Calculated properties

IrSi (Pnma), interstitial Mn | PBEsol on r²SCAN geometries | magnetic moment of Mn: 1.39 μB
Ge(111), with one H on each top Ge atom, etch step (*Ge)SiI3 + HCl(g) → *GeH + SiI3Cl(g) (HCl breaking the last Si-Ge back bond), 1.25 nm² cell | transition-state theory on RPBE//r²SCAN+rVV10 (remark: r2SCAN+rVV10 missed its lab check on barriers) | log10 of the rate of crossing the barrier in s⁻¹ (from the gas at 1 Torr, per free site, 25 °C): -30.6 | log10 of the rate of crossing the barrier in s⁻¹ (from the gas at 1 Torr, per free site, 250 °C): -16.2 | log10 of the rate of crossing the barrier in s⁻¹ (from the gas at 1 Torr, per free site, 600 °C): -8.3
a Ga vacancy near the interface of Al2O3 on As-terminated In0.5Ga0.5As(001), 8.4 Å into the In0.5Ga0.5As from interface 2, the lower As-terminated (001) face of In0.5Ga0.5As against Al2O3, at a site bonded to 4 As | HISS (remark: one site in one model; one charge is only metastable; the defect moves or rebonds away from this site; not converged with the cell's size; the same calculation in HSE06 missed its lab check) | transition level above valence band of In0.5Ga0.5As (+1/0): 1.22 eV
β-Si3N4 (P6_3/m), hydrogen-on-nitrogen substitution, H on N(2c, C3 axis), -2 charge state, off-site relaxation to a vacancy–interstitial complex | r²SCAN + T-matrix (remark: not checked against measurements; the defect's scattering is probably a little low; a charged defect's resonance can depend on the cell's size; this method makes the pure crystal's conductivity far too high) | lowest resonant phonon-scattering frequency (sharp or broad, from the scattering phase shifts): 7.2 THz
clean W(100) surface, one impact of a neutral 25 eV He atom, incidence: normal, impact parameters: 0.93 Å (first-layer W) and 1.44 Å (W, 1.5 Å deep), slab temperature: 0 K, depth origin: topmost host atom, positive downward | r²SCAN molecular dynamics (remark: one trajectory, not a mean) | kinetic energy of the projectile (at 12.5 fs): 19.93 eV | kinetic energy of the projectile (at 14.6 fs): 17.81 eV | kinetic energy of the projectile (at 22 fs): 2.23 eV | kinetic energy of the projectile (at 55.8 fs): 11.38 eV | kinetic energy of the projectile (at 112.9 fs): 5.50 eV | kinetic energy of the projectile (at 186.1 fs): 1.71 eV
non-crystalline In–Ga–Zn oxide with [In]:[Ga]:[Zn] = 4:1:1, In atom (with a share of the trapped electrons; neighbours O at 2.16, 2.18, 2.19 and 2.27 Å; nearest metal In at 2.83 Å; 2.3 Å from the defect) at an O vacancy holding one H (charge -1; as H on metal; the missing O was bonded to 3 In and 1 Zn; nearest metals In at 1.9 Å, Zn at 2.2 Å, In at 2.3 Å, In at 2.5 Å and Ga at 3.2 Å) | LAK ΔSCF on r²SCAN geometries (remark: not checked against measurements; a learned potential made the glass; it may ionize in a larger cell; metals trap two of the electrons, and in HSE06 such forms are almost never as stable as charge +1; without the cell's charged background, about 0.2 eV higher per unit of positive charge) | core-level In 3d binding-energy shift (relative to its element's mean in the defect-free film): -0.64 eV
H interstitial near the interface between HfO2 and Ga-terminated GaAs(001), 0.7 Å into the amorphous HfO2 from interface 2, the lower cation-terminated (001) face of GaAs against HfO2, bonded to 1 O at charge +1, bonded to 1 O at charge -1 | HSE06 (remark: one site in one model; the H stays a proton, with its electrons on the stack's own atoms; this method missed its lab check) | effective correlation energy U (charge 0): -0.77 eV
indium zinc oxide (amorphous, 1 In per 3 Zn), O atom (bonded to 4 Zn; 3.71 Å from the defect) at interstitial H (charge -1; as H on metal; nearest metals Zn at 1.5 Å, Zn at 1.8 Å, Zn at 2.1 Å, Zn at 2.7 Å and Zn at 3.1 Å) | r²SCAN (remark: such values missed their lab check; a learned potential made the glass; usually not the lowest form at this charge) | quadrupole coupling C_Q of ¹⁷O: 1.70 MHz | field-gradient asymmetry η: 0.66
second transition state in the aqueous cleavage of the B-O bond of B(OH)2-OSi(OH)3 (a cluster model of borosilicate glass) by F⁻, 4 further explicit waters, etchant at 1 mol/L, associative path; at this point: B-O breaks | B3LYP-D4/C-PCM | B-O distance (bond to the leaving group): 2.231 Å | magnitude of the imaginary frequency: 140 cm-1
the reaction Si2H6* → 2 SiH3* on Si-terminated Mo3Si(110) precovered with 3.7 N(CH3)2 per nm², 1.35 nm² cell | r²SCAN+rVV10//rev-vdW-DF2 (remark: the same calculation in rev-vdW-DF2 missed its lab check on clean surfaces' barriers; the layer rearranges into a higher form than its reference, and a lower one may exist; the search may have missed a lower arrangement of the layer) | reverse activation barrier from the separately adsorbed products: 0.14 eV | energy of the transition state relative to the gas-phase reactant: -1.43 eV
atomic H adsorbed on Rh(211) precovered with 9.4 CO per nm², 1.07 nm² cell | r²SCAN+rVV10//rev-vdW-DF2 (remark: the same calculation in rev-vdW-DF2 missed its lab check on clean surfaces; the slab's lower magnetic state isn't used) | formation energy (against H2(g)): -0.41 eV | change in adsorption energy from the clean surface (positive if weaker): 0.27 eV
amorphous In-Ga-Zn oxide (In:Ga:Zn = 1:1:2), O atom (bonded to 1 In, 1 Ga and 1 Zn; 3.34 Å from the defect) at an O vacancy (charge 0; the missing O was bonded to 1 In, 1 Ga and 2 Zn; nearest metals Zn at 1.8 Å, In at 1.9 Å, Zn at 1.9 Å, Ga at 2.5 Å and Zn at 3.4 Å) | HSE06 on r²SCAN geometries (remark: such values missed their lab check; a learned potential made the glass) | quadrupole coupling C_Q of ¹⁷O: 5.80 MHz
HfF4 (-111), reaction Hf(hfac)* + 3 F* → Hf vacancy + HfF3(hfac)(g) at a top Hf atom (originally bonded to 6 F), in-plane supercell area: 1.78 nm2 | rev-vdW-DF2//r²SCAN+rVV10 (remark: not checked against measurements) | desorption energy of the etch product: 2.66 eV
Ni2Al3 (P-3m1), interstitial ruthenium complexed with an aluminum vacancy, vacancy on the 1a Al site, in a hole beside the vacant site | LAK + defect scattering theory (remark: not checked against measurements) | residual resistivity in the dilute limit (averaged over directions): 34.5 μΩ cm per at.%
CuAu-I ordered InGaAs2 (P-4m2), interstitial platinum, atomically ordered alloy, minimum-energy site along the migration pathway | r²SCAN (remark: a rival form or path lies close; not checked against measurements) | relaxation volume (charge 0): 19.8 Å³
HfZrO4 (Pc), Y on Zr's site next to a vacancy of O, on the O site with 1 Hf + 2 Zr neighbours at a mean 2.11 Å, net spin 0 μB at charge -1 and 1 μB at charge -2, in a metastable form at charge -1 | r²SCAN (remark: one charge is never the lowest (negative U); the pair isn't bound at some charges; such energies were too low in their lab check) | vertical photoionization energy (electron release from charge -2): 0.80 eV
underdense amorphous InGaZnO4 of density 4.75 g/cm³, O atom (bonded to 2 In and 1 Ga; 3.37 Å from the defect) at an O vacancy (charge +2; the missing O was bonded to 2 In and 1 Ga; nearest metals Ga at 2.1 Å, In at 2.3 Å, In at 3.2 Å, In at 3.2 Å and Zn at 4.0 Å) | HSE06 on r²SCAN geometries (remark: such values missed their lab check; a learned potential made the glass; includes a lasting rearrangement of the glass) | quadrupole coupling C_Q of ¹⁷O: 4.81 MHz
CuAl2 (I4/mcm), C16 phase, pure shear stress on the (011) plane in the [11-1] direction | r²SCAN | stiffness of the softest long-wavelength acoustic wave (at 21% shear strain): 16.4 GPa
Br/Ir(100) with 0.9 Br atoms nm⁻² adsorbed on the originally clean surface, in-plane supercell area: 1.18 nm2 | r²SCAN+rVV10 | mean Bader charge before the modification (surface Ir bonded to 1 Br of the added atoms): -0.06 e | mean Bader charge after the modification (surface Ir bonded to 1 Br of the added atoms): -0.01 e | mean length of the intact back bonds to Ir before the modification (surface Ir bonded to 1 Br of the added atoms): 2.673 Å | mean length of the intact back bonds to Ir after the modification (surface Ir bonded to 1 Br of the added atoms): 2.696 Å
amorphous-state AlF3, ligand transfer F* + AlH(CH3)2 → H* + AlF(CH3)2, which hands H to a top Al atom (originally bonded to 5 F), in-plane supercell area: 1.39 nm2 | r²SCAN+rVV10 (remark: one site of one small amorphous model) | Bader charge of the reacting F atom at the transition state: -0.93 e | Bader charge of the reacting H atom at the transition state: -0.75 e
oxygen vacancy (V_O) in amorphous indium germanium oxide with In:Ge = 5:1, average over sites | HSE06 (remark: a learned potential made the glass; probably too shallow; leaves out levels buried in the valence band, so may be too shallow; some of its traps are shallow in r2SCAN, and may ionise in a larger cell) | filled Kohn-Sham defect level relative to the conduction band minimum (charge 0): -1.08 eV
hydroxylated bixbyite In2O3(111), with 3.4 bridging OH per nm², reaction OH* + MeOH → OMe* + H2O (surface group's replacement), 1.78 nm² cell | RPBE//r²SCAN+rVV10 (remark: not checked against measurements) | adsorption energy before reaction (negative if bound): -0.43 eV | reaction energy (from the separated reactants to the separated products): 0.18 eV | reaction energy (from the separated reactants to the adsorbed products, before desorption): -0.24 eV | desorption energy of the gaseous product: 0.42 eV
the reactant complex of the gas-phase abstraction Sb(N(CH3)2)3 + H → Sb(CH3NCH2)(N(CH3)2)2 + H2, doublet | ωB97X-D3(BJ) | entropy at 298 K and 1 bar relative to the separated reactants: -95.0 J/(mol K) | Sb-H distance (additional bond between the two reactants): 1.81 Å | Sb-H Mayer bond order (additional bond between the two reactants): 0.76 | total Hirshfeld charge on the first reactant's atoms: 0.07 e | net spin population on the first reactant's atoms: 0.77
O vacancy near the interface of HfO2/SiO2 on Si(001) (model 2), d = 2.6 Å from interface 1 (upper Si(001)/a-SiO2 interface) into amorphous SiO2 | r²SCAN (remark: one site in one model; one charge is only metastable; the same calculation in HSE06 missed its lab check) | transition level above valence band of Si (+2/+1): -0.91 eV | transition level above valence band of Si (+2/0): -1.20 eV | transition level above valence band of Si (+1/0): -1.49 eV
c-BAs, lithium-on-boron substitution | r²SCAN | Bader charge of the Li atom (defect charge 0): 0.84 e | Bader charge of the Li atom (defect charge -1): 0.79 e | Bader charge of the Li atom (defect charge -2): 0.78 e
interstitial C near the interface of SiO2 on 4H-SiC(11-20), 1.3 Å into the amorphous SiO2 from interface 2, bonded to 1 C + 1 H + 1 O + 1 Si at charge +2, bonded to 1 O + 2 Si at charge -2 | HSE06 (remark: one site in one model; one charge is only metastable; includes a wider rearrangement of the stack; this method missed its lab check) | transition level above valence band of 4H-SiC (-1/-2): 3.82 eV | transition level below conduction band of 4H-SiC (-1/-2): -0.69 eV | transition level above valence band of amorphous SiO2 (-1/-2): 5.96 eV | transition level below conduction band of amorphous SiO2 (-1/-2): 1.52 eV
one boron atom introduced into the amorphous TiSi structure, average over simulation cells, zero-point energy not included | r²SCAN (remark: not checked against measurements; the chain of hops may not join up in DFT; for H in metallic glasses such barriers are mostly above the measured ones; a learned potential made the glass) | activation energy of permeation (per atom, from α-rhombohedral B): 1.40 eV | activation energy of diffusion: 2.14 eV
isolated W adatom on Ti(0001) under 3% biaxial tensile strain | GGA-PBEsol (remark: the same calculation in r2SCAN+rVV10 missed its lab check on metal adatoms; functionals disagree on its spin) | adsorption energy from the free atom (negative if bound): -6.767 eV
WO3 with an amorphous structure, reaction W-O + NH3 → W-NH2 + H-O of one molecule with one W-O bond, scissile bond of 1.83 Å chosen to give a low-energy product, attacked W center 6-fold coordinated by O, departing O 2-fold by W with a bond angle of 112° | r²SCAN+rVV10 (remark: a learned potential made the glass; other bonds change too; its cells are open ones, with large voids; the attacked bond doesn't fully break) | zero-point correction to the transition-state energy (relative to the free gas and the empty glass): -0.02 eV | zero-point correction to the reaction energy (from the free gas and the empty glass): 0.09 eV
5-atom Re nucleus on a substrate-free MoS2 monolayer with one S vacancy for every 16 top S sites, no reaction with the surface | GGA-PBEsol (remark: the same calculation in r2SCAN+rVV10 missed its lab check; rests on an intact structure that is metastable against reacting with the surface; the flat form isn't level) | energy of the heaped or upright form less the flat-lying form: -2.21 eV
InP, interstitial carbon, charge state 0, 2 unpaired spins | r²SCAN (remark: rough, as an atom is too loosely held to be harmonic) | on-site force constant of C (softest direction): 1.9 eV/Å² | on-site force constant of C (intermediate direction): 14.9 eV/Å² | on-site force constant of C (stiffest direction): 29.3 eV/Å²
non-crystalline In–Ga–Zn oxide with [In]:[Ga]:[Zn] = 3:1:1, In atom (with a share of the trapped electrons; neighbours O at 2.14, 2.15, 2.18 and 2.32 Å; nearest metal Ga at 2.59 Å; 2.27 Å from the defect) at an O vacancy holding one H (charge -1; as H on metal; the missing O was bonded to 2 In, 1 Ga and 1 Zn; nearest metals Zn at 2.0 Å, Ga at 2.1 Å, In at 2.3 Å, In at 2.5 Å and In at 3.2 Å) | LAK ΔSCF on r²SCAN geometries (remark: not checked against measurements; a learned potential made the glass; it may ionize in a larger cell; metals trap two of the electrons, and in HSE06 such forms are almost never as stable as charge +1; without the cell's charged background, about 0.2 eV higher per unit of positive charge) | core-level In 3d binding-energy shift (relative to its element's mean in the defect-free film): -0.62 eV